Calculated properties

HfSF in P213; DFT (r2SCAN); daylight transmittance at a film thickness of 10 nm 78 %; Q_LSP (−ε′/ε″) at 633 nm 0.00; reflectance at 633 nm 13 %; reflectance contrast between polarisations at 633 nm 0 points; ⟨ε2^inter⟩ (λ = 800–2500 nm) 16.7; volume-normalized absorption cross-section of a small spherical particle in water, averaged over λ = 700–1350 nm 20.0 μm² per μm³